Task: estimate the r2SCAN+rVV10 result for the etch step Cl2(g) → Cl (held as an anion, near the surface but with no covalent bond to it) + Cl (on a further Si and a further Si), with the surface's Si-Si parted (the first reaction of Cl2 near the Ge-Si back bond of (*Si)2(*SiCl)GeCl; Ge in place of the reacting Si atom) on Si(100)-(2×1), with one Cl on each dimer atom (1.18 nm² cell) (remark: not checked against measurements).
Answer: E_ads of the reactant prior to reaction (more negative = stronger binding) -0.21 eV and ΔE from the separated reactants to the product 0.21 eV